Calculated properties

1. Hf<sub>2</sub>GeN<sub>4</sub>(111) surface [Fd-3m]: r²SCAN γ<sub>surf</sub> 1.83 J/m^2
2. Ti<sub>4</sub>Ca<sub>3</sub>N<sub>7</sub>(10-2) surface [C2/m]: r²SCAN γ<sub>surf</sub> 0.98 J/m^2
3. HfSF(410) surface [P2<sub>1</sub>3]: r²SCAN γ<sub>surf</sub> 0.11 J/m^2
4. WNb<sub>4</sub>Si<sub>3</sub>(310) surface [I4/mcm]: r²SCAN γ<sub>surf</sub> 2.58 J/m^2
5. Al<sub>2</sub>MgSc(211) surface [P4/mmm]: r2SCAN+rVV10 γ<sub>surf</sub> 1.58 J/m^2
6. CaNd3Sc4Te8 [R3m], (10-11) surface: r²SCAN γ<sub>surf</sub> 0.54 J/m^2
7. Hf2Ni [I4/mcm], (211) surface, no spin: r²SCAN γ<sub>surf</sub> 2.02 J/m^2
8. LiCu2AlS4 [I-4], (123) surface: r²SCAN γ<sub>surf</sub> 0.50 J/m^2
9. RhCoFe<sub>2</sub>(001) surface [P4/mmm]: r²SCAN γ<sub>surf</sub> 2.54 J/m^2
10. La7BiP3S3 [R3], (3-2-12) surface: r²SCAN γ<sub>surf</sub> 0.61 J/m^2
11. Ir<sub>5</sub>Fe(131) surface [Cmmm]: r²SCAN γ<sub>surf</sub> 2.43 J/m^2
12. Co<sub>3</sub>Mn(110) surface [P4/mmm]: r²SCAN γ<sub>surf</sub> 2.40 J/m^2
13. Hf<sub>3</sub>ScB<sub>8</sub>(10-11) surface [P6/mmm]: r²SCAN γ<sub>surf</sub> 3.55 J/m^2
14. PdBaO<sub>3</sub>(41-50) surface [P6<sub>3</sub>/mmc]: r2SCAN+rVV10 (remark: perhaps lowered by a distortion) γ<sub>surf</sub> 1.19 J/m^2
15. YTlS<sub>4</sub>(001) surface [I4/mcm]: r2SCAN+rVV10 (remark: may be polar) γ<sub>surf</sub> 0.75 J/m^2
16. HgAl2SiSb4 [I-4], (102) surface: r²SCAN γ<sub>surf</sub> 0.52 J/m^2
17. NOF<sub>3</sub> (nitrogen oxide trifluoride) [R3m], (11-20) surface plane: r2SCAN+rVV10 γ<sub>surf</sub> 0.07 J/m^2
18. Sc<sub>3</sub>PbTe<sub>6</sub>(20-1) surface [C2/m]: r²SCAN (remark: may be polar) γ<sub>surf</sub> 0.22 J/m^2
19. GaLuRbCsO<sub>4</sub>(112) surface [I-4]: r²SCAN γ<sub>surf</sub> 0.81 J/m^2
20. AlTcGe(001) surface [I4mm]: r²SCAN (remark: may be polar) γ<sub>surf</sub> 1.83 J/m^2
21. Ni9Pt [I4/mmm], (001) surface: r²SCAN γ<sub>surf</sub> 1.45 J/m^2
22. ReOs3 [P63/mmc], (20-21) surface: r²SCAN γ<sub>surf</sub> 3.81 J/m^2
23. CuNdCsTe<sub>3</sub>(010) surface [Cmcm]: r2SCAN+rVV10 γ<sub>surf</sub> 0.30 J/m^2
24. Ta2VO6 [P42/mnm], (110) surface: r2SCAN+U γ<sub>surf</sub> 1.16 J/m^2